According to PET-OMAD-S (machine-learned potential), TiNb2Al [P4/mmm] has a Hill shear modulus of 23.05 GPa, a Young's modulus E in the Hill approximation of 65.22 GPa, a C11 of 137.4 GPa, a C12 of 133.2 GPa, a C13 of 107.0 GPa and a C33 of 181.0 GPa.